DFT results

Task: estimate the r2SCAN+U result for F4LiNi [#109].
Answer: net magnetic moment μ 0.2 μ_B/atom

Task: estimate the r2SCAN+U result for manganese sulfite [#148].
Answer: calculated band gap Eg 4.5 eV

When CrF5Mn (orthorhombic) is measured, the density is 3.72 g/cm³.
Task: estimate the r2SCAN result for CrF5Mn [#15].
Answer: mass per unit volume 3.74 g/cm3, energy relative to competing phases 13 meV atom⁻¹ and cohesive energy 4.59 eV per atom

Q: What does r2SCAN give for AuNi4Y [#216]?
A: The net magnetic moment μ is 0.2 μ_B/atom.

Q: What does r2SCAN give for Co5Lu [#191]?
A: The largest local moment is 1.87 μB, the μ0M is 1.16 T and the absolute DOS spin polarization at EF is 65 %.

Q: What does r2SCAN give for Au3Nd2Sn6 [#107]?
A: The enthalpy of formation is -0.5 eV per atom.

Q: What does r2SCAN give for NbO4Ti [#65]?
A: The mass per unit volume is 5.09 g/cm3, the energy relative to competing phases is 20 meV atom⁻¹, the cohesive energy is 6.79 eV per atom and the total DOS at the Fermi energy is 0.37 per eV per atom.

Q: What does r2SCAN give for Ag3KO2 [#72]?
A: The calculated band gap Eg is 0.9 eV.